First-principles data

At the r2SCAN meta-GGA level, a free-standing 2D crystal of MnPbCl₂I₂ shows a net magnetization of 0.83 Bohr magnetons per atom.